Relaxed structures from a DFT study of interstitial H at the In core of the 90° Shockley partial in InP (F-43m)

They can include metastable forms and reference structures, such as a clean host or a free molecule. Learned potentials proposed many of the starting structures, and made any amorphous part.

The defect in the dipole's cell (HIn288P288, charge +3), relaxed in r2SCAN:
577
Lattice="20.4103 -20.5032 0.021 22.9027 20.5032 -0.0398 0 0 16.707" pbc="T T T"
In 25.88 -13.188 0.008
P 11.413 -10.676 0.022
P 25.87 -10.644 0.005
In 13.84 -9.821 0.009
In 21.086 -9.825 0.006
In 28.267 -9.797 0.009
P 21.136 -7.264 0.003
P 28.299 -7.249 0.009
In 8.944 -6.396 0.014
In 16.334 -6.411 0.001
In 23.545 -6.398 0.003
In 30.7 -6.42 0.027
P 30.78 -3.857 0.011
P 37.695 -3.922 0
P 8.851 -3.83 0.007
P 23.692 -3.836 -0.006
In 3.973 -2.979 0.001
In 18.937 -2.995 -0.001
P 3.62 -0.428 0
In 8.171 0.491 0.027
P 36.879 2.936 -0.008
P 22.08 2.993 -0.007
P 15.016 3.115 0.012
In 17.397 3.922 0.009
In 24.499 3.872 -0.011
In 10.283 3.954 0.016
P 24.6 6.425 -0.005
P 31.879 6.357 0.039
P 17.447 6.457 0.014
In 34.303 7.242 -0.008
In 12.658 7.292 0.001
In 19.844 7.298 0.001
In 27.021 7.268 0
P 12.649 9.82 -0.002
P 19.845 9.844 0.007
P 27.05 9.829 -0.006
In 15.047 10.649 0.041
In 22.243 10.704 -0.008
In 29.469 10.676 0.006
P 29.435 13.243 -0.017
P 22.188 13.26 -0.016
In 17.395 14.037 -0.001
In 24.592 14.111 -0.023
In 19.641 17.498 -0.034
In 31.865 3.778 0.112
P 15.007 13.191 0.093
In 14.531 0.609 0.198
In 33.183 -3.081 0.289
P 33.931 -0.611 0.9
In 12.06 0.608 1.602
P 36.004 -0.626 1.738
P 12.767 -3.743 1.981
P 30.044 -0.494 2.006
P 22.965 -0.431 2.047
In 40.872 0.45 2.023
In 25.404 0.451 1.988
In 23.232 17.517 2.043
P 22.883 20.067 2.013
P 17.63 -17.507 2.085
In 20.038 -16.648 2.088
P 19.911 -14.095 2.091
P 27.079 -14.047 2.08
In 15.025 -13.274 2.1
In 22.313 -13.239 2.093
P 15.033 -10.693 2.104
P 22.283 -10.683 2.091
P 29.444 -10.655 2.092
In 31.854 -9.874 2.099
In 10.211 -9.78 2.115
In 17.46 -9.836 2.096
In 24.678 -9.814 2.096
P 17.519 -7.266 2.1
P 24.717 -7.26 2.091
P 31.842 -7.344 2.099
P 10.229 -7.187 2.1
In 19.946 -6.414 2.094
In 27.115 -6.411 2.093
In 12.673 -6.332 2.055
P 20.102 -3.852 2.096
P 27.222 -3.855 2.079
P 5.227 -3.818 2.101
In 36.513 -3.136 2.102
In 22.529 -2.97 2.081
In 29.62 -3.034 2.096
In 7.643 -2.927 2.129
In 15.287 -2.943 2.061
P 15.912 -0.446 2.081
In 4.787 0.439 2.117
In 18.29 0.438 2.085
P 4.388 2.979 2.069
P 18.519 2.989 2.088
P 25.71 2.997 2.065
P 11.442 3.058 2.065
In 35.541 3.717 2.077
In 28.167 3.827 2.074
In 6.733 3.917 2.059
In 20.917 3.866 2.085
In 13.8 3.979 2.061
P 35.504 6.314 2.068
P 21.009 6.419 2.089
P 28.241 6.394 2.082
P 13.848 6.5 2.098
In 30.675 7.234 2.132
In 9.049 7.318 2.058
In 16.257 7.289 2.1
In 23.413 7.289 2.086
P 16.25 9.826 2.122
P 23.437 9.846 2.083
P 30.702 9.818 2.094
In 18.643 10.678 2.096
In 25.848 10.7 2.082
P 18.59 13.226 2.095
P 25.812 13.262 2.07
In 20.976 14.095 2.075
In 28.226 14.12 2.076
P 20.846 16.65 2.054
In 34.225 -6.526 2.227
P 7.252 -0.377 2.221
P 33.031 2.884 2.25
P 34.164 -3.992 2.412
In 32.349 0.417 2.65
P 12.363 -0.43 3.95
P 39.566 -0.436 4.03
In 28.829 0.432 4.042
In 37.083 0.428 3.981
In 11.631 -2.904 4.12
P 26.441 -0.435 4.135
In 1.143 0.436 4.139
In 14.754 0.432 4.147
P 14.944 2.989 4.123
P 36.849 2.971 4.145
P 7.884 3.1 4.149
In 39.286 3.838 4.124
In 10.249 3.986 4.136
P 10.253 6.512 4.14
P 24.44 16.65 4.137
In 19.638 17.529 4.128
P 21.228 -17.518 4.179
In 23.619 -16.653 4.183
P 16.273 -14.106 4.181
P 23.503 -14.103 4.182
In 18.691 -13.248 4.177
In 25.889 -13.236 4.184
P 11.417 -10.686 4.195
P 18.674 -10.688 4.18
P 25.85 -10.69 4.183
In 28.242 -9.854 4.184
In 13.83 -9.782 4.183
In 21.086 -9.832 4.179
P 21.138 -7.272 4.18
P 28.245 -7.318 4.183
P 13.859 -7.191 4.177
In 30.658 -6.582 4.195
In 16.312 -6.39 4.181
In 23.543 -6.401 4.178
In 9.024 -6.259 4.187
P 30.638 -4.062 4.169
P 37.703 -3.898 4.203
P 16.436 -3.82 4.185
P 23.684 -3.844 4.171
P 9.065 -3.643 4.185
In 3.936 -2.994 4.177
In 18.91 -2.987 4.179
In 26.091 -2.98 4.167
P 19.403 -0.455 4.185
P 3.559 -0.447 4.158
In 21.831 0.443 4.161
P 29.355 2.95 4.185
P 22.089 2.994 4.17
In 17.336 3.858 4.159
In 24.512 3.864 4.157
P 31.876 6.35 4.243
P 17.415 6.406 4.184
P 24.615 6.424 4.167
In 34.307 7.228 4.163
In 12.649 7.323 4.175
In 19.815 7.266 4.174
In 27.036 7.281 4.167
P 19.83 9.816 4.179
P 12.64 9.851 4.183
P 27.077 9.85 4.165
In 15.052 10.633 4.216
In 22.227 10.684 4.171
In 29.499 10.723 4.174
P 22.175 13.24 4.163
P 29.506 13.309 4.156
In 17.395 14.052 4.189
In 24.576 14.094 4.155
In 31.85 3.771 4.334
P 15.026 13.166 4.268
In 8.361 0.587 4.369
In 32.924 -3.119 4.491
P 32.251 -0.631 5.129
In 10.857 0.653 5.691
P 30.172 -0.628 5.951
P 36.127 -0.499 6.131
In 40.794 0.434 6.126
In 29.582 -3.121 6.243
In 7.606 -2.952 6.24
P 11.421 3.088 6.201
In 13.792 3.914 6.164
In 28.129 3.856 6.247
P 13.836 6.446 6.246
In 9.054 7.303 6.241
P 25.799 13.239 6.241
In 20.968 14.093 6.247
In 28.212 14.091 6.237
P 20.826 16.65 6.222
In 23.212 17.516 6.218
P 22.818 20.063 6.151
P 17.593 -17.517 6.257
In 20.006 -16.656 6.258
P 19.896 -14.101 6.268
P 27.082 -14.063 6.282
In 15.068 -13.228 6.271
In 22.299 -13.244 6.266
P 15.05 -10.658 6.266
P 22.273 -10.688 6.271
P 29.447 -10.664 6.275
In 31.851 -9.863 6.3
In 10.212 -9.783 6.281
In 17.476 -9.822 6.268
In 24.669 -9.823 6.267
P 17.526 -7.258 6.262
P 24.704 -7.272 6.269
P 31.843 -7.328 6.306
P 10.226 -7.189 6.274
In 19.952 -6.412 6.267
In 27.106 -6.443 6.275
In 12.657 -6.313 6.283
P 5.199 -3.854 6.254
P 20.104 -3.852 6.262
P 27.188 -3.891 6.267
P 12.716 -3.712 6.314
In 15.234 -3.006 6.299
In 22.532 -2.975 6.262
In 36.506 -3.045 6.275
P 15.786 -0.467 6.281
P 7.027 -0.45 6.284
P 22.942 -0.435 6.27
In 4.64 0.433 6.281
In 18.252 0.437 6.255
In 25.357 0.464 6.253
P 4.386 2.985 6.256
P 18.482 2.986 6.259
P 25.686 3.006 6.258
In 35.637 3.841 6.277
In 6.749 3.897 6.259
In 20.903 3.855 6.254
P 20.997 6.408 6.262
P 28.229 6.415 6.264
P 35.555 6.401 6.253
In 16.236 7.271 6.266
In 23.407 7.272 6.254
In 30.661 7.26 6.307
P 16.24 9.809 6.302
P 23.43 9.829 6.257
P 30.697 9.835 6.269
In 18.636 10.657 6.267
In 25.843 10.679 6.252
P 18.589 13.203 6.267
In 34.235 -6.52 6.372
P 33.218 2.94 6.431
P 34.189 -3.979 6.487
In 33.847 0.465 6.82
P 10.796 -0.33 8.241
In 29.13 0.438 8.193
In 37.361 0.403 8.168
P 21.207 -17.518 8.346
In 23.595 -16.644 8.346
In 25.881 -13.192 8.347
P 13.884 -7.229 8.347
P 8.865 -3.802 8.347
In 3.94 -3.006 8.343
In 26.101 -2.956 8.347
In 11.274 -2.878 8.329
P 3.445 -0.475 8.32
P 39.749 -0.453 8.273
P 26.639 -0.43 8.264
In 1.04 0.43 8.309
In 8.249 0.404 8.323
In 21.768 0.444 8.344
P 36.875 2.934 8.345
P 7.936 2.972 8.327
P 22.064 2.99 8.348
P 29.389 2.978 8.313
P 14.919 3.158 8.335
In 10.256 3.943 8.278
In 17.377 3.91 8.348
In 24.49 3.869 8.344
In 39.287 3.851 8.322
P 24.595 6.422 8.35
P 10.248 6.47 8.328
In 34.304 7.242 8.346
In 12.652 7.267 8.338
P 27.051 9.827 8.347
In 22.228 10.686 8.345
P 22.171 13.241 8.337
P 29.443 13.247 8.334
In 24.573 14.089 8.328
P 24.436 16.644 8.307
In 19.636 17.495 8.319
P 16.277 -14.093 8.363
P 23.502 -14.09 8.354
In 18.694 -13.239 8.361
P 11.413 -10.675 8.375
P 18.671 -10.677 8.362
P 25.87 -10.648 8.356
In 13.836 -9.809 8.361
In 21.085 -9.825 8.36
In 28.271 -9.811 8.361
P 21.136 -7.264 8.36
P 28.301 -7.26 8.363
In 8.953 -6.374 8.359
In 16.331 -6.421 8.36
In 23.545 -6.398 8.358
In 30.7 -6.423 8.382
P 16.478 -3.855 8.359
P 30.781 -3.86 8.365
P 37.69 -3.927 8.352
P 23.693 -3.837 8.352
In 18.933 -3 8.355
P 19.346 -0.457 8.361
In 15.072 0.69 8.356
P 17.418 6.442 8.362
P 31.88 6.358 8.392
In 19.826 7.279 8.352
In 27.019 7.265 8.354
P 12.648 9.799 8.351
P 19.829 9.825 8.359
In 15.042 10.64 8.391
In 29.472 10.678 8.359
P 15.003 13.182 8.446
In 17.391 14.031 8.351
In 31.867 3.778 8.466
In 33.185 -3.082 8.643
P 33.934 -0.613 9.255
P 36.007 -0.628 10.095
P 12.715 -3.731 10.343
In 25.389 0.449 10.347
P 17.621 -17.509 10.44
In 20.026 -16.647 10.442
P 19.908 -14.094 10.446
P 27.073 -14.052 10.425
In 22.309 -13.237 10.444
P 22.282 -10.682 10.445
P 29.445 -10.673 10.447
In 31.854 -9.885 10.449
In 24.678 -9.816 10.446
P 24.719 -7.263 10.444
P 10.22 -7.192 10.449
In 27.117 -6.416 10.444
In 12.656 -6.332 10.409
P 5.19 -3.853 10.447
P 27.225 -3.86 10.432
In 15.232 -3.008 10.415
In 22.527 -2.973 10.437
In 29.622 -3.035 10.449
P 7.009 -0.461 10.36
P 30.049 -0.496 10.36
P 22.942 -0.431 10.417
In 4.604 0.431 10.372
In 40.846 0.446 10.39
P 4.375 2.985 10.408
P 18.474 2.984 10.441
P 25.703 2.994 10.418
P 11.409 3.15 10.416
In 35.543 3.716 10.432
In 28.163 3.825 10.427
In 6.729 3.915 10.362
In 20.894 3.856 10.435
P 35.505 6.314 10.422
P 20.991 6.408 10.442
P 28.238 6.391 10.436
P 13.832 6.467 10.447
In 9.051 7.296 10.413
In 23.399 7.276 10.439
P 23.426 9.832 10.436
P 30.698 9.815 10.448
In 25.838 10.683 10.433
P 18.581 13.215 10.449
P 25.795 13.243 10.421
In 20.967 14.086 10.429
In 28.208 14.092 10.422
P 20.834 16.641 10.409
In 23.218 17.51 10.396
P 22.848 20.059 10.392
In 15.025 -13.274 10.453
P 15.033 -10.691 10.452
In 10.207 -9.786 10.467
In 17.46 -9.834 10.453
P 31.842 -7.353 10.451
P 17.516 -7.263 10.461
In 19.945 -6.414 10.45
P 20.097 -3.85 10.453
In 36.513 -3.14 10.456
In 7.601 -2.975 10.45
P 15.754 -0.46 10.459
In 18.229 0.436 10.454
In 13.807 3.944 10.487
In 30.673 7.231 10.485
In 16.241 7.275 10.46
P 16.24 9.812 10.474
In 18.634 10.667 10.45
In 34.223 -6.531 10.58
In 11.243 0.654 10.552
P 33.032 2.884 10.604
P 34.164 -3.996 10.766
In 32.353 0.416 11.004
H 9.71 0.453 11.732
In 37.084 0.428 12.344
P 39.567 -0.437 12.408
In 28.83 0.43 12.391
In 7.987 0.657 12.379
P 21.226 -17.52 12.528
In 23.614 -16.651 12.527
P 16.273 -14.106 12.534
P 23.5 -14.102 12.534
In 18.691 -13.25 12.533
In 25.884 -13.234 12.53
P 11.417 -10.687 12.547
P 18.675 -10.689 12.535
P 25.85 -10.69 12.534
In 28.243 -9.857 12.535
In 13.831 -9.788 12.533
In 21.087 -9.834 12.534
P 21.139 -7.274 12.532
P 28.246 -7.321 12.535
P 13.858 -7.196 12.522
In 30.658 -6.584 12.545
In 16.307 -6.379 12.54
In 23.544 -6.404 12.53
In 9.013 -6.284 12.539
P 30.639 -4.064 12.522
P 16.421 -3.799 12.544
P 23.685 -3.848 12.523
P 9.035 -3.66 12.52
In 3.932 -2.997 12.527
In 11.594 -2.993 12.524
In 18.899 -2.982 12.532
In 26.092 -2.984 12.517
P 12.364 -0.492 12.525
P 3.552 -0.448 12.512
P 26.443 -0.438 12.483
In 1.133 0.434 12.505
In 21.767 0.441 12.515
P 29.354 2.948 12.537
P 14.941 3.01 12.541
P 22.071 2.988 12.517
P 36.849 2.97 12.501
P 7.866 3.161 12.506
In 39.287 3.837 12.482
In 17.349 3.866 12.545
In 24.5 3.858 12.507
In 10.252 3.989 12.507
P 17.409 6.411 12.545
P 24.607 6.418 12.519
P 10.245 6.509 12.523
In 34.306 7.226 12.517
In 12.649 7.311 12.533
In 19.813 7.266 12.533
In 27.03 7.276 12.52
P 12.639 9.839 12.535
P 19.827 9.815 12.534
P 27.071 9.845 12.518
In 22.225 10.683 12.526
In 29.493 10.715 12.529
P 22.173 13.238 12.517
P 29.494 13.301 12.508
In 17.394 14.049 12.544
In 24.574 14.091 12.508
P 24.436 16.648 12.489
In 19.637 17.527 12.486
P 37.703 -3.901 12.558
P 19.308 -0.438 12.568
In 14.754 0.473 12.599
P 31.875 6.349 12.596
In 15.05 10.627 12.571
P 15.025 13.161 12.622
In 31.85 3.77 12.687
In 32.925 -3.12 12.845
P 32.251 -0.632 13.481
P 30.172 -0.629 14.302
P 36.124 -0.499 14.489
P 7.193 -0.399 14.55
In 40.82 0.436 14.497
P 22.857 20.071 14.541
P 17.602 -17.516 14.613
In 20.017 -16.66 14.616
P 19.899 -14.104 14.624
P 27.076 -14.039 14.635
In 15.069 -13.23 14.624
In 22.302 -13.247 14.625
P 15.051 -10.661 14.617
P 22.274 -10.691 14.625
P 29.446 -10.653 14.631
In 10.211 -9.788 14.634
In 17.475 -9.82 14.62
In 24.67 -9.825 14.621
P 17.527 -7.255 14.612
P 24.705 -7.274 14.621
P 10.223 -7.194 14.629
In 12.668 -6.352 14.642
In 19.953 -6.41 14.617
In 27.105 -6.442 14.625
P 20.102 -3.851 14.608
P 27.188 -3.891 14.618
P 5.218 -3.828 14.607
In 29.582 -3.121 14.595
In 7.636 -2.953 14.594
In 22.529 -2.976 14.61
In 36.507 -3.045 14.63
P 22.933 -0.435 14.599
In 4.731 0.434 14.584
In 25.349 0.463 14.592
In 11.49 0.618 14.608
P 4.384 2.981 14.598
P 18.497 2.983 14.626
P 25.682 3.005 14.605
P 11.434 3.117 14.6
In 35.637 3.841 14.631
In 6.722 3.93 14.639
In 13.855 3.94 14.641
In 20.908 3.855 14.612
In 28.126 3.854 14.597
P 21.003 6.411 14.617
P 28.227 6.413 14.616
P 35.554 6.401 14.607
P 13.838 6.467 14.613
In 9.05 7.318 14.617
In 16.246 7.278 14.64
In 23.41 7.277 14.608
P 23.436 9.836 14.61
P 30.695 9.832 14.624
In 18.641 10.663 14.624
In 25.848 10.689 14.606
P 18.594 13.209 14.622
P 25.808 13.252 14.594
In 20.974 14.1 14.602
In 28.22 14.108 14.592
P 20.837 16.657 14.577
In 23.223 17.522 14.576
In 31.853 -9.859 14.651
P 31.844 -7.325 14.658
In 34.236 -6.519 14.725
P 12.749 -3.757 14.675
In 15.253 -2.93 14.665
In 18.143 0.443 14.679
In 30.659 7.257 14.661
P 16.244 9.816 14.659
P 34.19 -3.979 14.841
P 15.678 -0.383 14.785
P 33.217 2.94 14.785
In 33.844 0.466 15.175
In 29.129 0.438 16.542
In 37.363 0.405 16.521
P 10.531 -0.513 16.612
P 39.752 -0.451 16.628
P 26.637 -0.429 16.605
P 21.225 -17.523 16.702
In 23.611 -16.654 16.711
P 16.278 -14.093 16.717
P 23.508 -14.098 16.711
In 18.696 -13.24 16.714
P 18.672 -10.678 16.712
P 13.896 -7.247 16.705
P 16.487 -3.851 16.704
In 11.286 -3.007 16.677
In 26.1 -2.955 16.698
P 19.381 -0.461 16.696
In 1.159 0.431 16.672
In 21.785 0.447 16.682
P 7.932 3.035 16.69
P 29.387 2.978 16.664
In 39.292 3.851 16.677
P 10.256 6.481 16.689
P 24.467 16.67 16.662
